Computed values

With r²SCAN+SOC, we obtain for a (110) slab of Ag3Au2Pd2 (C2/m, #12) (7.3 Å thick) a work function of 4.9 eV.

Calculations on a (100) slab of TaHfC2 (P4/nmm, #129) (4.8 Å thick) with r²SCAN yield an electronic DOS in a window of about ±0.2 eV centered on the Fermi energy of 0.381 states/eV per atom.